At the rVV10 level, orthorhombic AlGaSe3 [Cmc21] shows a lowest q = 0 optical phonon frequency ν_opt (minus sign if imaginary) of 44.34 1/cm. According to DFT (PBEsol), TaNbN2 [Imm2] has a lowest q = 0 optical phonon frequency ν_opt (minus sign if imaginary) of 195.8 1/cm. According to DFT (PBEsol), monoclinic MnNi5Pt6 [P2/m] has a lowest q = 0 optical phonon frequency ν_opt (minus sign if imaginary) of 67.47 1/cm. According to PET-OMAD-S (machine-learned potential), tetragonal BaPdSr3 [I4mm] has a lowest q = 0 optical phonon frequency ν_opt (minus sign if imaginary) of 49.16 1/cm. At the PET-OMat-S (machine-learned potential) level, tetragonal Co3FeSc4 [I4/mmm] shows a lowest q = 0 optical phonon frequency ν_opt (minus sign if imaginary) of 135.2 1/cm. At the MACE-MPA-0 (machine-learned potential) level, cubic MgRhScZn [F-43m] shows a lowest q = 0 optical phonon frequency ν_opt (minus sign if imaginary) of 80.92 1/cm. According to DFT (PBEsol), ScNi2Ge3 [I4/mmm] has a lowest q = 0 optical phonon frequency ν_opt (minus sign if imaginary) of 63.17 1/cm. According to PET-OMAD-S (machine-learned potential), tetragonal AgCu9 [P4/mmm] has a lowest q = 0 optical phonon frequency ν_opt (minus sign if imaginary) of 54.50 1/cm. At the DFT (PBEsol) level, rhombohedral C2Y3 [R-3m] shows a lowest q = 0 optical phonon frequency ν_opt (minus sign if imaginary) of 62.48 1/cm. At the DFT (PBEsol) level, triclinic InSe3Sn [P-1] shows a lowest q = 0 optical phonon frequency ν_opt (minus sign if imaginary) of 29.69 1/cm. According to DFT (PBEsol), ZnWN2 [P63/mmc] has a lowest q = 0 optical phonon frequency ν_opt (minus sign if imaginary) of 49.77 1/cm. At the DFT (PBEsol) level, cubic Al2FeMn [Fm-3m] shows a lowest q = 0 optical phonon frequency ν_opt (minus sign if imaginary) of 212.4 1/cm. According to DFT (PBEsol), monoclinic Ba6IrO2 [C2/m] has a lowest q = 0 optical phonon frequency ν_opt (minus sign if imaginary) of 21.14 1/cm. At the MACE-MPA-0 (machine-learned potential) level, HfV2O6 [C2/m] shows a lowest q = 0 optical phonon frequency ν_opt (minus sign if imaginary) of 86.51 1/cm. At the DFT (PBEsol) level, monoclinic Br2H2O2PbSr [Cm] shows a lowest q = 0 optical phonon frequency ν_opt (minus sign if imaginary) of 49.52 1/cm. At the DFT (PBEsol) level, Ba4GeBr4 [C2/m] shows a lowest q = 0 optical phonon frequency ν_opt (minus sign if imaginary) of 33.68 1/cm. According to DFT (PBEsol), orthorhombic Ni2SiSr [Pmmn] has a lowest q = 0 optical phonon frequency ν_opt (minus sign if imaginary) of 71.57 1/cm. According to PET-OMat-S (machine-learned potential), rhombohedral Cr3Ge2V3 [R32] has a lowest q = 0 optical phonon frequency ν_opt (minus sign if imaginary) of 147.6 1/cm. According to DFT (PBEsol), monoclinic Mo5V2 [C2/m] has a lowest q = 0 optical phonon frequency ν_opt (minus sign if imaginary) of 141.9 1/cm. According to rVV10, monoclinic F6MoZn [C2/m] has a lowest q = 0 optical phonon frequency ν_opt (minus sign if imaginary) of -204.2 1/cm. According to MACE-MPA-0 (machine-learned potential), tetragonal Co3Mn [I4/mmm] has a lowest q = 0 optical phonon frequency ν_opt (minus sign if imaginary) of 131.0 1/cm. At the PET-OMat-S (machine-learned potential) level, Sc2HfIn [P4/mmm] shows a lowest q = 0 optical phonon frequency ν_opt (minus sign if imaginary) of 91.78 1/cm. At the MACE-MPA-0 (machine-learned potential) level, monoclinic BaO5Sr4 [C2/m] shows a lowest q = 0 optical phonon frequency ν_opt (minus sign if imaginary) of 76.78 1/cm. According to PET-MAD-S 1.6 (machine-learned potential), orthorhombic Ga5La6Zn [Immm] has a lowest q = 0 optical phonon frequency ν_opt (minus sign if imaginary) of -35.75 1/cm. According to PET-OMat-S (machine-learned potential), Ti4NbCo5 [P4/mmm] has a lowest q = 0 optical phonon frequency ν_opt (minus sign if imaginary) of 62.42 1/cm. According to DFT (PBEsol), HgGaSbTe [R3m] has a lowest q = 0 optical phonon frequency ν_opt (minus sign if imaginary) of 26.28 1/cm. According to PET-OMat-S (machine-learned potential), rhombohedral MnPt2Sn4 [R-3m] has a lowest q = 0 optical phonon frequency ν_opt (minus sign if imaginary) of 47.00 1/cm. According to MACE-MPA-0 (machine-learned potential), rhombohedral As2Ga5N2Sb [R3m] has a lowest q = 0 optical phonon frequency ν_opt (minus sign if imaginary) of 30.58 1/cm. According to PET-OMat-S (machine-learned potential), Rb4PtAs2 [R-3m] has a lowest q = 0 optical phonon frequency ν_opt (minus sign if imaginary) of 36.74 1/cm. According to DFT (PBEsol), monoclinic BaPZn [C2/m] has a lowest q = 0 optical phonon frequency ν_opt (minus sign if imaginary) of 52.41 1/cm. According to DFT (PBEsol), rhombohedral Cd3STe3Zn [R3m] has a lowest q = 0 optical phonon frequency ν_opt (minus sign if imaginary) of 24.41 1/cm. According to DFT (PBEsol), rhombohedral AgInPd2Sc4 [R-3m] has a lowest q = 0 optical phonon frequency ν_opt (minus sign if imaginary) of 31.79 1/cm.